Simulation summary

r2SCAN + T-matrix and Boltzmann transport predicts that silicon vacancies in c-Si (defect charge +2, conc. 1E20 cm-3, temp. 300 K, relaxation-time approx., w/o free-carrier scattering) (remark: this method missed its lab check on dopants that give free carriers; the change in the bonds probably reaches beyond the atoms calculated; a lower structure may have been missed; this charge state may not be the stable one; rough, as an atom is too loosely held to be harmonic; sensitive to a small gap between the defect's levels) has a frequency up to which the spectral thermal conductivity integrates to 50% of κ_lat of 1.5 THz and a phonon mean free path (MFP) at which cumulative κ reaches 50% of the total of 530 nm.
ωB97M-V/SMD//B3LYP-D4 with 12 explicit outer waters predicts that [Zn(NO3)(H2O)5]+ in water (octahedral, singlet, ligand bound by 1 O; ligand, in any protonation state: nitrate) has a sum of IAO charges on the outer-shell water molecules of 0.37 e.